Computed values

Compound  Symmetry  Theory  Average volume per atom [A^3/atom]
In2GaAsSb2  P3m1  GGA-PBE  32.1